Computed values

When Mg7Sc14Zr2Te28Se4 (Cmm2, #35) is calculated with r2SCAN+rVV10, the net magnetic moment is 0.00 μB per atom.

We ran r2SCAN, against HSE06's band edges on Cu on Zn's site in ZnAlPS (P3m1) and found that its defect's acceptor level, above the valence-band top is 0.99 eV and its defect's deepest level, from the nearer band edge is 0.99 eV.